Calculated properties

At the r2SCAN-L level, SnGeO3 (R-3) shows a m_e* of 0.93 m₀. At the PBEsol+DMFT level, BaYMn4P4 (P4/mmm) (at 3 GPa) shows a largest screened d-shell local moment in the paramagnetic phase of 1.741 μ_B and a max. instantaneous d moment of 2.489 μ_B. According to PET-OMAD-S+D3(BJ) (machine-learned potential), Hf3PtSe8 (P-1) (P-1 order) has an isotropic shear modulus μ (Hill approximation) of 26.98 GPa, an isotropic Young's modulus in the Voigt–Reuss–Hill (VRH) scheme of 67.46 GPa, a highest Gamma-point phonon wavenumber of the calculated cell of 231.4 cm⁻¹, a configurational energy (C2/m ordering taken as zero) of 20.13 meV/atom and an isotropic Poisson ratio (VRH) of 0.250. At the DD-r2SCANH level, BaAl2GeO6 (R-3) shows a calculated lowest direct bandgap of 7.449 eV. At the HSE06 hybrid DFT level, CoCuP (F-43m) shows a calculated energy gap of 0.0 eV. According to HLE17, BaAuP (P-6m2) has a N(E) within ~0.2 eV of E_F of 0.027 states/eV per atom. According to r2SCAN meta-GGA, ScB3N4 (Amm2) has a formation energy of -0.9 eV per atom. According to DFT (PBEsol), ScSiGe (Cmcm) has a lattice constant a of 3.697 Å, a unit-cell parameter b of 10.12 Å, a unit-cell parameter c of 5.502 Å, a ρ of 4.702 g/cc and a mean NN distance of 2.709 Å. According to r2SCAN meta-GGA, InB3SbAs3 (P1) has a Debye temperature Θ_D from the average sound velocity of 431.5 K. According to HSE06 hybrid DFT, HfSn3S7Se (R3m) (-0.8% biaxial strain in the (0001) plane) has a calculated energy gap of 1.5 eV. According to DFT-LDA, ReB3 (R-3m) has a calculated energy gap of 0.0 eV. According to DFT (PBEsol), BaYLiS3 (P21/m) has a m_e* of 0.45 m₀. At the r2SCANh level, Mg2SiO4 (P-3m1) shows a calculated energy gap of 6.5 eV. Experiment gives Mg2SiO4 (forsterite, Pnma) a band gap of 8.7 eV (300 K, normal-incidence specular reflectance). At the DFT (PBEsol) level, InScPt2Ga2 (P-3m1) shows an atomic volume of 17 Å3/atom. According to r2SCAN meta-GGA, WNb (Cmme) has a N(E) within ~0.2 eV of E_F of 0.646 states/eV per atom and an average band velocity magnitude at E_F of 6.014 10⁵ m/s. At the DFT (PBEsol) level, Mn3Co4Al (Cmmm) (+2.25% biaxial strain parallel to (001), zero out-of-plane strain) shows a mean NN distance of 2.460 Å, a smallest first-neighbour distance of manganese of 2.450 Å and a largest Mn–ligand distance in the first coordination shell of 2.468 Å. At the WC level, BaBi2Ta2O9 (I4/mmm) shows a calculated energy gap of 2.1 eV. According to HSE06 hybrid DFT, TcOF4 (C2/c) (remark: doubtful: it includes the strain energy of another functional's geometry) has a formation energy of -1.9 eV per atom. At the r2SCAN meta-GGA level, Ba3Al3CdAu4 (Cm) shows an atomic volume of 26 Å3/atom. At the DFT (PBEsol) level, SrPtGa6 (P4/mmm) shows a formation energy of -0.5 eV per atom. According to DFT-LDA, GeSi4C4Sn (Cm) (remark: doubtful: it includes the strain energy of another functional's geometry) has a formation energy of 0.2 eV per atom. According to r2SCAN-L, CoNi5 (P4/mmm) has a magnetic moment per atom of 0.8 μB per atom. According to M06-2X, Cd2Al3GaS8 (C2) has a calculated energy gap of 6.3 eV. At the HSE06 hybrid DFT level, NiN4H6O4 (C2/m) (at 4 GPa) shows a calculated lowest direct bandgap of 3.296 eV and a median photon energy hν for optical transitions of 8.582 eV.